First-principles data

Compound; Case; Method; Spin population summed over all Al atoms [electrons]; Spin population summed over all O atoms [electrons]; Spin population summed over all Sb atoms [electrons]
sapphire (alumina); Sb substituting for Al, q = -1, S = 1/2, approximately C3 symmetry; PBEsol on HSE06 geometries; 0.05; 0.45; 0.50